DFT results

Pt6Pd2B (space group Fm-3m), Al substituting for Pt, 1 in 24 by PET-MAD-S 1.6 (machine-learned potential) -> substitution energy -1.96 eV
Bi$_2$CaO$_6$Ru (space group R3), Cd$_{\mathrm{Bi}}$ (site 1 of 2), substituted fraction x = 1/6 by r2SCAN+rVV10 (remark: doubtful: it includes the strain energy of another functional's geometry) -> substitution energy -0.57 eV
Al$_3$Ga$_3$N$_7$Sc (space group Cm), S$_{\mathrm{N}}$ (site 3 of 7), substituted fraction x = 1/21 by PET-OMat-S (machine-learned potential) -> substitution energy 1.18 eV
Ge$_5$Pt$_5$Ta$_4$ (space group P1), Si$_{\mathrm{Ge}}$ (9-fold site), substituted fraction x = 1/10 by SevenNet-l3i5+D3(BJ) (machine-learned potential) -> substitution energy -0.25 eV
Cr$_3$V (space group P4/mmm), Mn$_{\mathrm{V}}$, substituted fraction x = 1/8 by PET-OMat-S (machine-learned potential) -> substitution energy 0.13 eV
ClF$_6$Na$_3$Sn$_2$ (space group R-3c), Pb$_{\mathrm{Na}}$ (site 2 of 2), substituted fraction x = 1/6 by DFT-r2SCAN -> substitution energy 3.56 eV
AlB$_8$Nb$_2$Ta (space group P6/mmm), S$_{\mathrm{B}}$ (site 2 of 2), substituted fraction x = 1/32 by PET-OMAD-S (machine-learned potential) -> substitution energy 3.59 eV
Sr2Ag (space group C2/m), K substituting for Sr (3-fold site), 1 in 24 by vdW-DF (remark: doubtful: it includes the strain energy of another functional's geometry) -> substitution energy 0.49 eV
B$_2$Ca$_3$Ni$_7$ (space group C2/m), Co$_{\mathrm{Ni}}$ (12-fold site), substituted fraction x = 1/21 by N12 (remark: doubtful: it includes the strain energy of another functional's geometry) -> substitution energy 0.33 eV
Ba$_3$KO$_9$Ru$_2$ (space group P-3m1), C$_{\mathrm{O}}$ (5-fold site), substituted fraction x = 1/18 by DFT-HSE06 (remark: not the ground state; doubtful: it includes the strain energy of another functional's geometry) -> substitution energy 4.37 eV
Al$_{11}$Ti$_5$ (space group P4mm), Pb$_{\mathrm{Al}}$ (site 7 of 7), substituted fraction x = 1/22 by PET-OMAD-S (machine-learned potential) -> substitution energy 1.58 eV
ZrHg (space group P4/mmm), Ti substituting for Zr, 1 in 16 by PET-OMat-S (machine-learned potential) -> substitution energy 0.37 eV
CrB-type BNb, O$_{\mathrm{B}}$, substituted fraction x = 1/14 by DFT-r2SCAN -> substitution energy -0.06 eV
AuClI$_2$Rb$_4$ (space group P2/m), Se$_{\mathrm{Cl}}$, substituted fraction x = 1/4 by DFT-PBEsol -> substitution energy 3.28 eV
cubic Al$_3$Ti, Mo$_{\mathrm{Al}}$, substituted fraction x = 1/24 by PET-MAD-S 1.6 (machine-learned potential) -> substitution energy -0.03 eV
BaO$_6$PbTa$_2$ (space group Cmmm), N$_{\mathrm{O}}$ (6-fold site), substituted fraction x = 1/18 by DFT-r2SCAN -> substitution energy 1.92 eV
S$_6$Sb$_3$Sc (space group P2$_1$/m), P$_{\mathrm{S}}$ (site 4 of 6), substituted fraction x = 1/24 by rVV10 -> substitution energy 2.08 eV
GeO$_5$SnSr (space group C2/c), Pb$_{\mathrm{Sn}}$, substituted fraction x = 1/4 by DFT (LDA) (remark: doubtful: it includes the strain energy of another functional's geometry) -> substitution energy 2.76 eV
Nb2Cr3Fe (space group R-3m), Sc substituting for Nb, 1 in 8 by DFT-HSE06 (remark: doubtful: it includes the strain energy of another functional's geometry) -> substitution energy 0.50 eV
CaGa$_4$O$_7$ (space group C2/c), Ti$_{\mathrm{Ga}}$ (site 2 of 2), substituted fraction x = 1/8 by SOGGA11 (remark: doubtful: it includes the strain energy of another functional's geometry) -> substitution energy -1.60 eV
S$_2$Sn (space group C2/m), Te$_{\mathrm{S}}$, substituted fraction x = 1/24 by DFT (LDA) (remark: doubtful: it includes the strain energy of another functional's geometry) -> substitution energy 0.62 eV
CSeY$_2$ (space group P6$_3$/mmc), N$_{\mathrm{C}}$, substituted fraction x = 1/8 by DFT-r2SCAN -> substitution energy -2.40 eV
W2Ru3Ir3 (space group Pm), Ag substituting for Ir (site 3 of 3), 1 in 12 by optB86b-vdW (remark: doubtful: it includes the strain energy of another functional's geometry) -> substitution energy 2.23 eV
CdCu$_2$GeSe$_2$Te$_2$ (space group Fmm2), As$_{\mathrm{Te}}$, substituted fraction x = 1/8 by DFT-r2SCAN -> substitution energy 0.57 eV
Ba$_2$BiMgO$_6$ (space group Fm-3m), Ca$_{\mathrm{Mg}}$, substituted fraction x = 1/4 by DFT-PBEsol -> substitution energy -0.23 eV
Au$_2$Pd$_9$Zn (space group P4/mmm), Li$_{\mathrm{Pd}}$ (site 1 of 4), substituted fraction x = 1/18 by DFT-r2SCAN -> substitution energy -0.93 eV
KGa3 (space group F222), Si substituting for Ga (5-fold site), 1 in 18 by DFT-HSE06 (remark: doubtful: it includes the strain energy of another functional's geometry) -> substitution energy 0.84 eV
CdHg$_2$Te$_3$ (space group Pm), Tl$_{\mathrm{Hg}}$ (site 3 of 4), substituted fraction x = 1/8 by PET-MAD-S 1.6+D3(BJ) (machine-learned potential) -> substitution energy 0.08 eV
MoSe$_6$V$_2$ (space group P-1), Ta$_{\mathrm{Mo}}$, substituted fraction x = 1/4 by rev-vdW-DF2 (remark: doubtful: it includes the strain energy of another functional's geometry) -> substitution energy -0.76 eV
In$_3$Sc$_2$Zn$_3$ (space group Pmmm), Lu$_{\mathrm{Sc}}$, substituted fraction x = 1/8 by DFT-HSE06 -> substitution energy 0.08 eV
Al$_2$C$_2$Ti$_3$W (space group P3m1), Mo$_{\mathrm{Ti}}$ (site 2 of 3), substituted fraction x = 1/12 by DFT-r2SCAN -> substitution energy 0.95 eV
La$_4$Sr (space group I4/mmm), Y$_{\mathrm{Sr}}$, substituted fraction x = 1/5 by PET-OMat-S (machine-learned potential) -> substitution energy 0.11 eV